formula & symmetry & system & theory & remark & net magnetic moment of the vacancy supercell relative to the pristine supercell [Bohr magnetons] \\
\hline
Cs20Li2Cu8TiNb8MoTe40 & C2 & neutral Cu vacancy & DFT (r2SCAN) & - & 0.00 \\
CuMgPd$_{2}$ & P4/mmm & neutral magnesium monovacancy & DFT (r2SCAN) & - & 0.00 \\
AlGeSe3 & R-3 & neutral Se vacancy & HSE06+D3 & - & 0.00 \\
strontium magnesium molybdate & I4/m & neutral oxygen monovacancy & DFT (r2SCAN) & unsure & 0.00 \\
FeMn$_{3}$N$_{6}$Ta$_{2}$ & P2$_{1}$ & neutral tantalum monovacancy & DFT (r2SCAN) & - & 1 \\
Zr6ZnN & P-1 & neutral N vacancy & DFT (r2SCAN) & - & 0.00 \\
Co$_{15}$Sc$_{17}$ & Fm-3m & neutral scandium monovacancy & DFT (r2SCAN) & - & 3.97 \\
As$_{2}$Ga$_{2}$Li$_{8}$S$_{3}$ & P-3m1 & neutral sulfur monovacancy & DFT (r2SCAN) & - & 0.00 \\
2H-SnS2 & P-3m1 & neutral S vacancy & HSE06+D3 & - & 0.00 \\
Ca$_{2}$KTe$_{4}$Y & Cmmm & neutral tellurium monovacancy & r²SCAN+rVV10 & - & 0.00 \\
Al$_{16}$Ca$_{7}$Mg$_{10}$Te$_{40}$ & R3 & neutral aluminum monovacancy & DFT (r2SCAN) & - & 0.00 \\
Cu$_{2}$Pb$_{13}$Pd$_{11}$Zr$_{13}$ & R3 & neutral zirconium monovacancy & DFT (r2SCAN) & - & 0.00 \\
AsGaNaSbSr$_{3}$Te$_{2}$ & P2$_{1}$/c & neutral tellurium monovacancy & r²SCAN+rVV10 & - & 0.00 \\
Ba$_{5}$HfIn$_{3}$O$_{18}$Ta$_{3}$ & P-1 & neutral indium monovacancy & DFT (r2SCAN) & - & 1 \\
Zr5MoN6 & C2/m & neutral N vacancy & DFT (r2SCAN) & - & 0.00 \\
LiMg2Al2PTe4 & C2221 & neutral Mg vacancy & DFT (r2SCAN) & - & 0.00 \\
needle-like strontium hafnium selenide & - & neutral selenium monovacancy & DFT (r2SCAN) & - & 0.00 \\
CN$_{3}$Zr$_{4}$ & R-3m & neutral nitrogen monovacancy & DFT (r2SCAN) & - & 0.00 \\
IrOsSSbSeTe & P2$_{1}$ & neutral tellurium monovacancy & r²SCAN+rVV10 & - & 0.00 \\
Cu$_{2}$LaO$_{7}$Sr$_{2}$ & I4/mmm & neutral oxygen monovacancy & DFT (r2SCAN) & - & 0.42 \\
NiPt$_{2}$ & Pnma & neutral nickel monovacancy & DFT (r2SCAN) & - & -1.39 \\
Mg2InN & P63/mmc & neutral In vacancy & DFT (r2SCAN) & - & 0.00 \\
Hf9W4S & P63/mmc & neutral S vacancy & DFT (r2SCAN) & - & 0.00 \\
BiPb$_{2}$RbSe$_{4}$ & R-3m & neutral lead monovacancy & DFT (r2SCAN) & - & 0.00 \\
Li7BiTe2 & I4/mmm & neutral Te vacancy & r²SCAN+rVV10 & - & 0.00 \\
SrLaBiTe & F-43m & neutral Te vacancy & r²SCAN+rVV10 & - & 1.01 \\
CaN$_{27}$Nb$_{6}$Zr$_{20}$ & Fm-3m & neutral nitrogen monovacancy & DFT-PBEsol & - & 0.00 \\
Lu8O11 & P-1 & neutral Lu vacancy & DFT (r2SCAN) & - & 1 \\
LiMgAl4V6O16 & R-3m & neutral O vacancy & DFT (r2SCAN) & - & 0.39 \\
Al$_{2}$MgN$_{2}$ & R-3m & neutral nitrogen monovacancy & DFT (r2SCAN) & - & 0.00 \\
N$_{7}$Sc$_{4}$Ti$_{3}$ & R-3 & neutral nitrogen monovacancy & DFT (r2SCAN) & - & 0.00 \\
C$_{12}$Hf$_{5}$Ta$_{3}$W$_{4}$ & C2/m & neutral carbon monovacancy & DFT (r2SCAN) & - & 0.00 \\